| Formula | Case | Functional | Remark | Binding energy E$_{b}$ of the cobalt 2p3/2 level with respect to the Fermi energy after calibration to one experimental line [eV] |
|---|---|---|---|---|
| bare Co(0001) | surface Co atom (bonded to 9 Co, and to Cl of the adsorbate; level with the adsorbate-free surface's top heavy atom; one of 2 alike) beside reacted ClF3 (split into Cl (on Co) and 3 × F (on Co)), coverage 1.19 per nm² | RPBE ΔSCF on r2SCAN+rVV10 geometries | its lab check passed, but had no case like this; its calibration, in a metal, may not carry over; other products may be lower; about the mean of a spin-split line | 778.04 |
| bare CoSi2(111), ending in a Si-Co-Si trilayer | surface Co atom (bonded to 5 Si, and to O of the adsorbate; 0.5 Å below the adsorbate-free surface's top heavy atom) beside reacted O3 (split into 2 × O (on Si) and O (on Co and Si)), coverage 0.91 per nm² | r2SCAN ΔSCF on r2SCAN+rVV10 geometries | its lab check passed, but had no case like this; its calibration, in a metal, may not carry over; other products may be lower | 778.10 |